Calculated properties

- MgO [Fm-3m], recoiling Mg atom, bonded to 6 O, 184-atom cell at 0 K, kicked along [-0.03 0.87 1], 41° from pointing at a bonded neighbour, on a line that passes 0.2 Å from the Mg atom 3.0 Å ahead: r2SCAN molecular dynamics max. KE of any other atom (E_PKA = 11.9 eV) 2.1 eV, max. KE of any other atom (E_PKA = 17.2 eV) 4.1 eV, max. KE of any other atom (E_PKA = 20.6 eV) 6.0 eV, max. KE of any other atom (E_PKA = 24.8 eV) 8.6 eV, max. KE of any other atom (E_PKA = 29.7 eV) 12.1 eV, max. KE of any other atom (E_PKA = 35.7 eV) 17.0 eV
- an adlayer of AlF on Rh(211), 1.07 nm² cell: optB88-vdW//rev-vdW-DF2 (remark: not checked against measurements) mean energy of adsorption per adsorbed species at 0.9 nm⁻² (more negative = stronger binding, zero = unbound) -3.75 eV, mean energy of adsorption per adsorbed species at 5.6 nm⁻² (more negative = stronger binding, zero = unbound) -3.90 eV, mean energy of adsorption per adsorbed species at 11.2 nm⁻² (more negative = stronger binding, zero = unbound) -3.70 eV
- CH3CO* on O-precovered Ru(0001), 13.8 O nm⁻², periodic surface cell of 1.02 square nanometres: optB88-vdW//rev-vdW-DF2 (remark: the same calculation in rev-vdW-DF2 missed its lab check on clean surfaces) formation energy referenced to gas-phase CH4, H2O and H2 2.69 eV, adsorption energy relative to that on the clean surface (positive = destabilized) 1.38 eV
- one Nb atom on free-standing monolayer 1H-TaS2 with one Ta vacancy, where it lands: rev-vdW-DF2 (remark: the same calculation in r2SCAN+rVV10 missed its lab check) distance from the sheet's mid-plane 0.00 Å
- N2H4 adsorbed on the Pt(111) surface: rev-vdW-DF2 d_min(N–Pt), adsorbate N to surface Pt 2.11 Å, N–H bond length in the adsorbate 1.03 Å, d(N–N) in the adsorbate 1.44 Å
- amorphous mixed oxide of indium, gallium and zinc in the atomic proportions 3:1:2, O atom (bonded to 2 In and 2 Zn; to 1 In and 3 Zn without the defect; 3.42 Å from the defect) at interstitial H (charge +1; as a hydroxyl; nearest metals Zn at 2.5 Å, Ga at 2.5 Å, In at 2.6 Å, In at 2.8 Å and In at 2.9 Å): HSE06 on r2SCAN geometries (remark: such values missed their lab check; a learned potential made the glass; the sign means little, as η is near 1) nuclear quadrupole coupling constant C_Q of ¹⁷O 1.75 MHz
- gas-phase dissociative electron attachment e⁻ + RhCp(N2) → Rh(N2)⁻ + Cp: B2GP-PLYP-D3(BJ)//ωB97X-D3(BJ) (remark: not checked against measurements; a ground state's spin is unsure) thermodynamic threshold (T = 0 K) 1.96 eV
- the reaction MoHCp(CO)* → MoH(Cp)* + CO* on Mo(110): rev-vdW-DF2 (remark: this method puts whole depositions too far uphill) reaction energy E_rxn, non-interacting separate adsorbates 0.61 eV
- porous low-k organosilicate glass (SiCOH) with two methyl groups per three Si atoms (simulated as Si27C18O45H54), reaction Si-CH3 + NH3 → Si-NH2 + CH4 of one molecule with one Si-CH3 bond, lowest obtained in a survey of bonds of the same type: PBE0-D3(BJ) on r2SCAN+rVV10 geometries (remark: the same calculation in r2SCAN+rVV10 missed its lab check on reaction energies; the glass is a bond-switching model) net reaction energy (zero at infinitely separated molecule and glass, byproduct evolved as free gas, exothermic negative) -0.71 eV
- monoclinic P21/c HfO2 with 6.25% cation-site Ca doping and 3.12% of O sites vacant for charge compensation, polar-phase (001) in-plane lattice, ε∥ = -2%, this phase in its lowest-energy epitaxial orientation, single quasirandom Hf30Ca2O62 supercell: DFT-r2SCAN (remark: not checked against measurements) mean static dielectric constant at fixed strain 16.5, static permittivity normal to the film at fixed strain, with its long axis along the film's normal and its twofold axis in the film's plane 14.7, one third of the trace of the optical dielectric tensor 4.46, smallest eigenvalue of the static εr tensor at zero strain change 14.3, intermediate principal component of the static permittivity tensor (clamped) 17.3, maximum principal value of the clamped static dielectric tensor (constant strain) 17.9
- gas-phase reaction BH2F → BHF + H: a collision-limit estimate on PBE0-D3(BJ) with Lindemann falloff (remark: not checked against measurements) log10 of the upper limit to the rate constant in s⁻¹ at 300 °C in 100 Pa of N2 -26.4
- amorphous indium zinc oxide with an atomic In:Zn ratio of 1:2, In atom (bonded to 5 O at 2.06 to 2.30 Å), sample 2, generated by quenching, no defect introduced: LAK on r2SCAN geometries (remark: such values missed their lab check, which had only other elements; a learned potential made the glass) QCC C_Q for In-115 -163 MHz
- Al2O3/In0.5Ga0.5As(110), As atom (bonded to 2 Ga at 2.49 Å and 2 In at 2.62 Å; 9.1 Å into the In0.5Ga0.5As from the interface) in a stack: r2SCAN ΔSCF on HSE06 geometries (remark: atoms' shifts narrowly missed their lab check; one small model of the interface; the alloy is an ordered stand-in) As 3d binding energy shift relative to the average inside the In0.5Ga0.5As layer 0.01 eV
- amorphous mixed oxide of indium, gallium and zinc in the atomic proportions 1:3:2, Ga atom (neighbours O at 1.81, 1.81, 1.85 and 1.94 Å; nearest metal Ga at 2.99 Å; 1.97 Å from the defect) at an O vacancy (charge +2; the missing O was bonded to 2 In and 1 Ga; nearest metals Ga at 2.0 Å, Ga at 2.4 Å, In at 2.4 Å, In at 3.0 Å and Ga at 3.0 Å): LAK ΔSCF on r2SCAN geometries (remark: not checked against measurements; a learned potential made the glass; includes a lasting rearrangement of the glass; without the cell's charged background, about 0.2 eV higher per unit of positive charge) Ga 2p binding energy relative to the average for gallium in the defect-free film 0.71 eV
- carbon-depositing step CCCCC* → CCCC* + C* on mixed aluminum/scandium-terminated Al3Sc(111): rev-vdW-DF2 (remark: not checked against measurements; an adsorbed atom has sunk below the surface) reaction energy E_rxn, non-interacting separate adsorbates -0.13 eV
- wurtzite-type AlN with magnesium substituted on 16.7% and zirconium on 16.7% of the cation sites, zero stress, single Al32Mg8Zr8N48 SQS, lowest-energy unconstrained switching path found, 48 f.u. reversed: HSE06 on r2SCAN+rVV10 geometries calculated energy band gap (at the transition state) 2.94 eV
- ZnSe [F-43m], Co_Zn at the ISF on the (111) plane, in the q = 0 charge state: DFT-r2SCAN Q_Bader(Co), site nearest the fault plane 0.84 e, nearest-neighbour distance of Co at the site closest to the fault plane 2.423 Å, cobalt Bader net charge away from the fault (bulk-like site) 0.84 e, nearest-neighbor distance of Co far from the fault 2.421 Å, relaxation volume far from the fault -2.2 Å^3
- bare a-InGaZnO4, surface O atom (bonded to Ga and In; level with the surface's top heavy atom; one of 2 alike): HSE06 ΔSCF on r2SCAN+rVV10 geometries (remark: its lab check passed, but had no case like this; one small patch, and a learned potential made the glass) vacuum-referenced O 1s core-level binding energy calibrated against one experimental peak 535.19 eV, O 1s binding energy shift relative to the substrate peak -0.86 eV
- polar orthorhombic (Pca21) HfO2 with Si on 6.25% of the cation sites, film orientation (001), 0% biaxial strain, Hf30Si2O64 simulation cell, one quasi-random structure: r2SCAN+rVV10 (remark: not checked against measurements) a 5.270 Å, unit-cell edge b 4.988 Å, c 5.017 Å
- the aqueous equilibrium C4H5NO2 ⇌ C4H4NO2⁻ + H⁺, ligand, in any protonation state: succinimidate: DLPNO-CCSD(T)/CBS//B3LYP-D4 plus ωB97M-V/SMD solvation with no outer waters and a literature proton hydration energy (remark: the same calculation in ωB97M-V/SMD missed its lab check; the method's mean absolute error on like measurements is 3.2 log units) pKa (25 °C) 12.8
- Cu [Fm-3m], Re_Cu: DFT-r2SCAN ΔV_rel, 216-site supercell 4.5 Å^3, nearest defect atom–Cu distance 2.56 Å, net atomic charge of the Re defect atom from Bader analysis 0.00 e
- conversion of H2O and GeH2(OH)(SnH3) to GeH2(OH)2 and SnH4 in an aqueous medium, purely implicit solvation in pure water, undissociated molecules at 1 M: ωB97M-V/C-PCM//B3LYP-D4 (remark: checked against only a few measurements) Gibbs free energy of reaction at 25 °C -11.2 kJ/mol
- c-BAs, C_As, in the q = -1 charge state: DFT-r2SCAN isotropic on-site force constant of C 19.0 eV/Å²
- gaseous SiMe2Et⁻, singlet, anion of: ethyldimethylsilicon: ωB97X-D3(BJ) center–ligand internuclear distance R(Si–C) 1.951 Å, smallest angle subtended at silicon by two bonded carbon atoms 97 °, ∠(C–Si–C)_max 98 °
- a C dangling bond (backed by three Si) near the interface of Al2O3 on 4H-SiC(0001), 0.9 Å into the 4H-SiC from interface 2, the C face, (000-1), of 4H-SiC against Al2O3, total charge +1, reaction: among the atoms of C-H + H in a bond of the channel, a step that breaks C-Si, C-H and Al-H and forms C-H and C-Al: HISS + transition-state theory with a kT/h prefactor (remark: one path at one site in one model; a more direct path may be much lower; the products have a lower arrangement; the same calculation in HSE06 missed its lab check) log10 of the ZPE-corrected reverse rate constant in s⁻¹ at 125 °C 5.8, log10 of the ZPE-corrected reverse rate constant in s⁻¹ at 400 °C 9.0
- SiCl3 adsorbed on the Ni(111) surface: RPBE//rev-vdW-DF2 (remark: the same calculation in rev-vdW-DF2 missed its lab check) formation energy referenced to gas-phase HCl, SiH4 and H2 -2.32 eV
- gas-phase dissociative ionization e⁻ + Si(vinyl)Cl3 → Si(vinyl)Cl2⁺ + Cl + 2 e⁻: B2GP-PLYP-D3(BJ)//ωB97X-D3(BJ) (remark: not checked against measurements) thermodynamic threshold (T = 0 K) 11.73 eV
- Pca2_1 Hf0.5Zr0.5O2(001) ferroelectric capacitor with Ni(001) electrodes under short-circuit boundary conditions, 8 cation planes thick, ordered alloy, fcc Ni strained to fit the film, abrupt single-domain model, polarization counted from cubic fluorite, at the interface that the polarization points toward: r2SCAN+rVV10 (remark: not checked against measurements) areal number density of film O to electrode Ni contacts 9.5 per nm², minimum distance between O in the film and Ni in the electrode 1.97 Å, interatomic distance averaged over O(film)···Ni(electrode) contacts 2.02 Å, areal number density of film Hf to electrode Ni contacts 13.3 per nm², minimum distance between Hf in the film and Ni in the electrode 2.55 Å, interatomic distance averaged over Hf(film)···Ni(electrode) contacts 2.86 Å
- amorphous mixed oxide of indium, gallium and zinc in the atomic proportions 4:1:1, Zn atom (bonded to 5 O at 1.94 to 2.19 Å), sample 2, generated by quenching, no defect introduced: r2SCAN with semicore states (remark: such values missed their lab check; a learned potential made the glass) C_Q (e²qQ/h) of ⁶⁷Zn 31.2 MHz
- a-SiO2 with 4.1 surface OH sites per nm², band of the bend of OH bonded to Si (the highest in wavenumber of 3 such; one mode per cell) at the reacting site before the step O-H* + Si(nPr)(OMe)3 → O-Si(nPr)(OMe)2* + MeOH, slab model with a cell area of 1.5 nm²: DFT-PBEsol (remark: not checked against measurements; one small patch, and a learned potential made the glass) infrared intensity I⊥ (per cell, field perpendicular to the surface plane) 10 km/mol
- SiO2 on (001) silicon, Si dangling bond (backed by three Si, a model of the Pb1 centre) with added O near the interface, in the silicon, 0.7 Å away from interface 2: DFT-HSE06 (remark: one site in one model; the passivant also bonds to other atoms; the defect moves or rebonds away from this site) total spin magnetization in charge state 0 1 μB, shortest bond length of the O atom, to Si, charge state 0 1.635 Å, IAO atomic charge of O for the defect in charge state 0 -0.88 e, highest Hirshfeld atomic spin density, on Si, q = 0 0.57 μB
- aluminum vacancy on the Al/Zr-terminated (001) face of ZrAl in the CrB structure, ideal bulk termination: DFT-r2SCAN (remark: not checked against measurements; may include the magnetism of the slab's underside; this ideal face wouldn't be stable in equilibrium) Vineyard pre-exponential factor of the jump rate along [100] 20 THz, abs(ν‡), imaginary mode at the transition state, along [100] 2.7 THz